aqueous cleavage of the Sn-O bond of Sn(OH)3-OZn(OH)(H2O)2 (a cluster model of an oxide of In, Ga, Zn or Sn, such as IGZO or ITO) by H3PO4, 3 further explicit waters, etchant at 1 mol/L, a path on which the metal first binds the new group | ωB97M-V/SMD//B3LYP-D4 (remark: this method missed its lab check; includes the metal's uptake of water; the metal may hold too few waters; forms with a further bridge, which can be much lower, were left out) | G(reactant complex) − G(separated reactants) at 25 °C -104.3 kJ mol⁻¹ | G$_{rel}$ of the 1st intermediate (intact bond, new metal-bound group other than H2O, T = 25 °C, referenced to separated reactants) -138.2 kJ mol⁻¹ | free energy of intermediate 2, with the bond unbroken and a new non-aqua ligand on the metal centre, relative to the isolated reactants at 25 °C -105.1 kJ mol⁻¹ | ΔG(separated reactants → Sn-O cleavage TS3) at 25 °C -91.4 kJ mol⁻¹ | relative Gibbs energy of the post-reaction complex (25 °C, separated reactants as zero) -98.0 kJ mol⁻¹
the aqueous cleavage of the Ge-N bond of Ge(OH)3-NHGe(OH)3 (a cluster model of the oxidised surface of a nitride of Ge) by acid hydrolysis with H3O⁺, 3 further explicit waters, etchant at 1 mol/L, associative path | ωB97M-V/C-PCM//B3LYP-D4 (remark: this method missed its lab check) | G(reactant complex) − G(separated reactants) at 25 °C 40.5 kJ mol⁻¹ | Gibbs energy of activation Δ‡G for TS1 measured from the isolated reactants (formation of the Ge-O bond, 25 °C) 36.3 kJ mol⁻¹ | Gibbs energy of the addition intermediate at 25 °C measured from the isolated reactants 19.0 kJ mol⁻¹ | Gibbs free energy of TS2 (Ge–N bond cleavage with H transfer) relative to the separated reactants at 25 °C 41.3 kJ mol⁻¹ | relative Gibbs energy of the post-reaction complex (25 °C, separated reactants as zero) -17.8 kJ mol⁻¹
the aqueous cleavage of the Si-F bond of SiH3-F by acid hydrolysis with H3O⁺, 3 further explicit waters, etchant at 1 mol/L, associative path | DLPNO-CCSD(T)/CBS//B3LYP-D4 plus ωB97M-V/SMD solvation (remark: this method missed its lab check; probably too high, as the hydronium must stay beside the bond) | G(reactant complex) − G(separated reactants) at 25 °C 34.0 kJ mol⁻¹ | Gibbs energy of the addition intermediate at 25 °C measured from the isolated reactants 51.1 kJ mol⁻¹ | Gibbs free energy of TS2 (Si–F bond cleavage with H transfer) relative to the separated reactants at 25 °C 79.7 kJ mol⁻¹ | relative Gibbs energy of the post-reaction complex (25 °C, separated reactants as zero) 68.4 kJ mol⁻¹
H$_{3}$PO$_{4}$-mediated hydrolytic cleavage of the silicon–hydrogen bond of SiH(SiH$_{3}$)$_{2}$-H (a molecular model of silicon) in water, 3 further explicit waters, etchant at 1 mol/L, direct path with no adduct | ωB97M-V/C-PCM//B3LYP-D4 (remark: this method missed its lab check) | G(reactant complex) − G(separated reactants) at 25 °C 34.4 kJ mol⁻¹ | transition-state Gibbs energy with respect to the separated reactants at 25 °C (Si-O bond forming, Si-H bond breaking, 4 hydrogen transfers) 142.9 kJ mol⁻¹ | relative Gibbs energy of the post-reaction complex (25 °C, separated reactants as zero) -16.8 kJ mol⁻¹
aqueous reaction Si(NH$_{2}$)$_{2}$F-NHSiH$_{3}$ + OH⁻ (Si–N scission, SiN_x cluster model), 4 further explicit waters, etchant at 1 mol/L, associative path | PBE0-D3(BJ)/SMD//B3LYP-D4 (remark: this method missed its lab check) | G(reactant complex) − G(separated reactants) at 25 °C 22.0 kJ mol⁻¹ | Gibbs energy of activation Δ‡G for TS1 measured from the isolated reactants (formation of the Si-O bond, 25 °C) 52.5 kJ mol⁻¹ | Gibbs energy change from the separated reactants to the first intermediate (adduct) at 25 °C -9.5 kJ mol⁻¹ | ΔG(separated reactants → TS2) at 25 °C (H transfer) 21.4 kJ mol⁻¹ | Gibbs energy ΔG of the 2nd intermediate (addition complex) relative to the infinitely separated reactants at 25 °C 23.8 kJ mol⁻¹ | relative Gibbs energy of the post-reaction complex (25 °C, separated reactants as zero) -32.3 kJ mol⁻¹
aqueous cleavage of the Si-O bond of Si(OSiH3)2(SiH3)-OSiH3 (a cluster model of silicon's native oxide) by HF, 3 further explicit waters, etchant at 1 mol/L, associative path | r2SCAN-D4/SMD//B3LYP-D4 (remark: this method missed its lab check) | G(reactant complex) − G(separated reactants) at 25 °C 37.8 kJ mol⁻¹ | G(TS1) − ΣG(isolated reactants) at 25 °C (Si–F bond formation and 2 H transfers) 50.6 kJ mol⁻¹ | Gibbs energy of the addition intermediate at 25 °C measured from the isolated reactants 46.8 kJ mol⁻¹ | Gibbs free energy of TS2 (Si–O bond cleavage with H transfer) relative to the separated reactants at 25 °C 50.3 kJ mol⁻¹ | relative Gibbs energy of the post-reaction complex (25 °C, separated reactants as zero) 30.4 kJ mol⁻¹
Si-O bond breaking by NH$_{2}$O⁻ in the water-solvated Si(OSiH$_{3}$)$_{2}$(CH$_{3}$)-OSiH$_{3}$ cluster model of a low-permittivity organosilicate, 3 further explicit waters, etchant at 1 mol/L, associative path | PBE0-D3(BJ)/SMD//B3LYP-D4 (remark: this method missed its lab check) | G(reactant complex) − G(separated reactants) at 25 °C 37.8 kJ mol⁻¹ | Gibbs energy of activation Δ‡G for TS1 measured from the isolated reactants (formation of the Si-O bond, 25 °C) 47.1 kJ mol⁻¹ | Gibbs energy of the addition intermediate at 25 °C measured from the isolated reactants 16.2 kJ mol⁻¹ | ΔG‡(TS2) with respect to the separated reactants for Si–O bond scission at 25 °C 57.4 kJ mol⁻¹ | relative Gibbs energy of the post-reaction complex (25 °C, separated reactants as zero) 14.8 kJ mol⁻¹
neutral Si–O bond hydrolysis in SiF$_{3}$–OSi(OH)$_{3}$ (SiO$_{2}$ cluster model) in water, 3 further explicit waters, in pure water, associative path | ωB97M-V/SMD//B3LYP-D4 (remark: this method missed its lab check) | G(reactant complex) − G(separated reactants) at 25 °C 8.1 kJ mol⁻¹ | Gibbs energy of activation Δ‡G for TS1 measured from the isolated reactants (formation of the Si-O bond, 25 °C) 19.1 kJ mol⁻¹ | Gibbs energy change from the separated reactants to the first intermediate (adduct) at 25 °C 7.0 kJ mol⁻¹ | Gibbs energy ΔG of the 2nd intermediate (addition complex) relative to the infinitely separated reactants at 25 °C 7.0 kJ mol⁻¹ | ΔG(TS3, H transfer) vs. separated reactants at 25 °C 27.2 kJ mol⁻¹ | relative Gibbs energy of intermediate 3 (adduct, 25 °C, separated reactants = 0) 24.6 kJ mol⁻¹